## SrCo5P2 [Immm, no. 71]
r2SCAN results
formation energy from the elements: -0.28 eV atom⁻¹

## Hf3Cu2Al7 [R-3m, no. 166]
PBEsol results
formation energy from the elements: -0.35 eV atom⁻¹

## ordered Hf0.5Ti0.5NiSi0.5Ge0.5 [Cm, no. 8]
HSE06 results
formation energy from the elements: -0.83 eV atom⁻¹

## LaSbO4 [C2/c, no. 15]
PBEsol results
formation energy from the elements: -2.38 eV atom⁻¹

## BaPd3Ga4 [P4/mmm, no. 123]
LDA results
formation energy from the elements: -0.58 eV atom⁻¹

## Mn3Cr4Fe3CoSi5 [R3m, no. 160]
PBEsol results
remark: doubtful
formation energy from the elements: -0.35 eV atom⁻¹

## Sc2LiGa2 [P4/mbm, no. 127]
r2SCAN+rVV10 results
formation energy from the elements: -0.51 eV atom⁻¹

## ordered BeHg4Se3Te0.5S1.5 [C2, no. 5]
r2SCAN results
formation energy from the elements: -0.30 eV atom⁻¹

## InSn5 [Cmmm]
BEEF-vdW results
formation energy from the elements: 0.06 eV atom⁻¹

## Ca2Pd3Si [R-3m, no. 166]
AM05 results
remark: doubtful: it includes the strain energy of another functional's geometry
formation energy from the elements: -0.80 eV atom⁻¹

## RuNi2Cu [P-6m2, no. 187]
r2SCAN results
remark: doubtful: it includes the strain energy of another functional's geometry
formation energy from the elements: 0.13 eV atom⁻¹

## Ni4MnFe3 [I4/mmm, no. 139]
LDA results
formation energy from the elements: 0.00 eV atom⁻¹

## chalcopyrite MgSiP2 [I-42d, no. 122]
PET-OMat-S+D3(BJ) (machine-learned potential) results
formation energy from the elements: -0.42 eV atom⁻¹

## Ca2ScO3 [Immm, no. 71]
MACE-MPA-0 (machine-learned potential) results
formation energy from the elements: -2.99 eV atom⁻¹

## Sc2Pd [Fd-3m, no. 227]
LDA results
remark: doubtful: it includes the strain energy of another functional's geometry
formation energy from the elements: -0.67 eV atom⁻¹

## LaCe2Fe3Ge9 [Fmm2, no. 42]
vdW-DF2 results
remark: doubtful: it includes the strain energy of another functional's geometry
formation energy from the elements: -0.27 eV atom⁻¹

## ordered Hf0.5Ti0.5C [Pmmn, no. 59]
BLYP results
remark: doubtful: it includes the strain energy of another functional's geometry
formation energy from the elements: -0.96 eV atom⁻¹

## InNbO3 [R-3, no. 148]
mBEEF results
remark: doubtful: it includes the strain energy of another functional's geometry
formation energy from the elements: -2.32 eV atom⁻¹

## Ta4V2MnCo5 [Amm2, no. 38]
r2SCAN results
formation energy from the elements: -0.19 eV atom⁻¹

## Ti3Nb2Al2 [R-3m, no. 166]
PBEsol results
formation energy from the elements: -0.23 eV atom⁻¹

## ordered MoP1.5As0.5 [Cm, no. 8]
r2SCAN results
formation energy from the elements: -0.49 eV atom⁻¹

## InGa2As2Sb [I-4m2, no. 119]
LDA results
remark: doubtful: it includes the strain energy of another functional's geometry
formation energy from the elements: -0.20 eV atom⁻¹

## In4Al2P3Sb3 [R3, no. 146]
r2SCAN results
formation energy from the elements: -0.26 eV atom⁻¹

## Cr3Rh4 [C2/m]
HSE06 results
formation energy from the elements: 0.49 eV atom⁻¹